DFT results

rVV10 gives C16H8F6O6S2 in P-1, triclinic (remark: doubtful) a conduction-band effective mass of 2.81 m_0.